monoclinic Sr2HfZrS5O (Cm, monoclinic) by BLYP (remark: doubtful: it includes the strain energy of another functional's geometry) -> energy of mixing from Sr2HfZrO6 and Sr2HfZrS6 in the I4/m structure 34.26 meV/atom